Computed values

* 5-layer stack of BN in Ab Bc Cb Ba Ab stacking, sites lettered from the bottom, anions in capitals: LDA (remark: not checked against measurements) difference in mean electrostatic potential at the atomic sites (layer 2 minus layer 1, counted from the bottom) 160.9 mV, difference in mean electrostatic potential at the atomic sites (layer 3 minus layer 2, counted from the bottom) 7.0 mV, difference in mean electrostatic potential at the atomic sites (layer 4 minus layer 3, counted from the bottom) 143.1 mV, difference in mean electrostatic potential at the atomic sites (layer 5 minus layer 4, counted from the bottom) -12.8 mV